Calculated properties

formula; symmetry; theory; result
Rb2CaHf3O8; R3m, #160; r2SCAN; electron effective mass m* 0.58 m0
K6U5O15(AsO4)2; P2_1/c, #14; r2SCAN; "energy above hull (E_hull) 0.0 meV/atom; cohesive energy 5.62 eV/atom; crystallographic density D_x 5.34 g/cm3; DFT+SOC formation energy -2.768 eV/atom"